Al3PAs2 [P3m1], Sn_Al center (next to 3 As and 1 P), Sn doping level: 16.7%; DFT-PBEsol; calculated max. energy gap near EF: 0.636 eV; calculated energy gap between occupied and unoccupied states: 0.000 eV
ordered Ge1.5Si1.5N4 [R-3m], neutral V_N center (next to 1 Ge and 3 Si), 28-atom host supercell; DFT-PBE; calculated max. energy gap near EF: 1.220 eV; calculated energy gap between occupied and unoccupied states: 0.000 eV
GaAl6P5As2 [R3m], neutral As_P center (site 1 of 5), 42-atom host supercell; r2SCAN+D4; calculated max. energy gap near EF: 1.617 eV; calculated energy gap between occupied and unoccupied states: 1.617 eV
Sb4S3SeTe2, two-dimensional crystal; HSEsol; calculated max. energy gap near EF: 1.016 eV; calculated energy gap between occupied and unoccupied states: 1.016 eV